First-principles data

NaV2Br6 (space group C2/m) by r2SCAN+U+rVV10 → ε<sub>2</sub>^inter(3 eV) 0.48, ε<sub>2</sub>^inter(5 eV) 3.4
Ca2Pt3AgSi4 (space group P-4m2) by r²SCAN → ε<sub>2</sub>^inter(0.5 eV) 73, ε<sub>2</sub>^inter(0.75 eV) 56, ε<sub>2</sub>^inter(1 eV) 41, ε<sub>2</sub>^inter(1.25 eV) 24, ε<sub>2</sub>^inter(1.5 eV) 21, ε<sub>2</sub>^inter(2 eV) 11
ZrAuAl (space group P63mc) by r²SCAN → ε<sub>2</sub>^inter(3 eV) 13, ε<sub>2</sub>^inter(5 eV) 11
cubic TaCoRhGa (space group F-43m) by r²SCAN → ε<sub>2</sub>^inter(0.5 eV) 0.01, ε<sub>2</sub>^inter(0.75 eV) 0.21, ε<sub>2</sub>^inter(1 eV) 8.0, ε<sub>2</sub>^inter(1.25 eV) 23, ε<sub>2</sub>^inter(1.5 eV) 17, ε<sub>2</sub>^inter(2 eV) 17
Ho2RhGe2 (space group C2/m) by r²SCAN → ε<sub>2</sub>^inter(3 eV) 12, ε<sub>2</sub>^inter(5 eV) 9.1
monoclinic Y<sub>2</sub>Ag<sub>7</sub>Al<sub>3</sub> (space group P2/m) by r²SCAN → ε<sub>2</sub>^inter(0.5 eV) 108, ε<sub>2</sub>^inter(0.75 eV) 54, ε<sub>2</sub>^inter(1 eV) 26, ε<sub>2</sub>^inter(1.25 eV) 17, ε<sub>2</sub>^inter(1.5 eV) 14, ε<sub>2</sub>^inter(2 eV) 9.3
rhombohedral Sr<sub>3</sub>Pt<sub>8</sub>Ag (space group R3m) by r²SCAN → ε<sub>2</sub>^inter(0.5 eV) 56, ε<sub>2</sub>^inter(0.75 eV) 44, ε<sub>2</sub>^inter(1 eV) 25, ε<sub>2</sub>^inter(1.25 eV) 25, ε<sub>2</sub>^inter(1.5 eV) 32, ε<sub>2</sub>^inter(2 eV) 19
orthorhombic ZrVCr (space group Imma) by r²SCAN → ε<sub>2</sub>^inter(0.5 eV) 76, ε<sub>2</sub>^inter(0.75 eV) 46, ε<sub>2</sub>^inter(1 eV) 39, ε<sub>2</sub>^inter(1.25 eV) 42, ε<sub>2</sub>^inter(1.5 eV) 42, ε<sub>2</sub>^inter(2 eV) 28
NbSnSb (space group Fddd) by r²SCAN → ε<sub>2</sub>^inter(3 eV) 24, ε<sub>2</sub>^inter(5 eV) 14
orthorhombic FePt<sub>3</sub> (space group Cmmm) by r²SCAN → ε<sub>2</sub>^inter(3 eV) 14, ε<sub>2</sub>^inter(5 eV) 6.0
Ag2PS5 (space group Cm) by r2SCAN+rVV10 → ε<sub>2</sub>^inter(0.5 eV) 3.5, ε<sub>2</sub>^inter(0.75 eV) 4.3, ε<sub>2</sub>^inter(1 eV) 2.7, ε<sub>2</sub>^inter(1.25 eV) 2.9, ε<sub>2</sub>^inter(1.5 eV) 3.7, ε<sub>2</sub>^inter(2 eV) 1.9
orthorhombic Hf<sub>2</sub>ZrAs (space group Cmcm) by r²SCAN → ε<sub>2</sub>^inter(3 eV) 15, ε<sub>2</sub>^inter(5 eV) 10
monoclinic Pd<sub>5</sub>Sb (space group C2/m) by r²SCAN → ε<sub>2</sub>^inter(3 eV) 10, ε<sub>2</sub>^inter(5 eV) 6.1
tetragonal Sr<sub>2</sub>Mg<sub>3</sub>Zn<sub>4</sub>Al (space group P-4m2) by r²SCAN → ε<sub>2</sub>^inter(3 eV) 9.2, ε<sub>2</sub>^inter(5 eV) 2.9
monoclinic Pt<sub>3</sub>RhTe<sub>8</sub> (space group C2/m) by r2SCAN+rVV10 → ε<sub>2</sub>^inter(3 eV) 12, ε<sub>2</sub>^inter(5 eV) 6.2
monoclinic Sc<sub>6</sub>SnAs<sub>2</sub>Se<sub>3</sub> (space group C2/m) by r²SCAN → ε<sub>2</sub>^inter(0.5 eV) 12, ε<sub>2</sub>^inter(0.75 eV) 7.6, ε<sub>2</sub>^inter(1 eV) 7.8, ε<sub>2</sub>^inter(1.25 eV) 8.3, ε<sub>2</sub>^inter(1.5 eV) 9.5, ε<sub>2</sub>^inter(2 eV) 10
orthorhombic HfRhAl (space group Pnma) by r²SCAN → ε<sub>2</sub>^inter(3 eV) 15, ε<sub>2</sub>^inter(5 eV) 7.1
orthorhombic YMgRhIn<sub>3</sub> (space group Pmma) by r²SCAN → ε<sub>2</sub>^inter(0.5 eV) 25, ε<sub>2</sub>^inter(0.75 eV) 23, ε<sub>2</sub>^inter(1 eV) 16, ε<sub>2</sub>^inter(1.25 eV) 29, ε<sub>2</sub>^inter(1.5 eV) 32, ε<sub>2</sub>^inter(2 eV) 30
tetragonal BaIn<sub>7</sub> (space group P4/mmm) by r²SCAN → ε<sub>2</sub>^inter(3 eV) 13, ε<sub>2</sub>^inter(5 eV) 2.5
tetragonal Ti<sub>2</sub>MnCo (space group P4/mmm) by r²SCAN → ε<sub>2</sub>^inter(0.5 eV) 28, ε<sub>2</sub>^inter(0.75 eV) 22, ε<sub>2</sub>^inter(1 eV) 23, ε<sub>2</sub>^inter(1.25 eV) 21, ε<sub>2</sub>^inter(1.5 eV) 23, ε<sub>2</sub>^inter(2 eV) 37
Tl3InSn3S8 (space group R-3m) by r2SCAN+rVV10 → ε<sub>2</sub>^inter(3 eV) 6.0, ε<sub>2</sub>^inter(5 eV) 12
monoclinic PdAu<sub>2</sub>Sb<sub>4</sub> (space group C2/m) by r²SCAN → ε<sub>2</sub>^inter(3 eV) 11, ε<sub>2</sub>^inter(5 eV) 5.4
LaPdPtSi (space group P4/nmm) by r²SCAN → ε<sub>2</sub>^inter(3 eV) 10, ε<sub>2</sub>^inter(5 eV) 8.6
Hf3Ti3CoAs2 (space group P-62m) by r²SCAN → ε<sub>2</sub>^inter(0.5 eV) 62, ε<sub>2</sub>^inter(0.75 eV) 42, ε<sub>2</sub>^inter(1 eV) 28, ε<sub>2</sub>^inter(1.25 eV) 36, ε<sub>2</sub>^inter(1.5 eV) 28, ε<sub>2</sub>^inter(2 eV) 18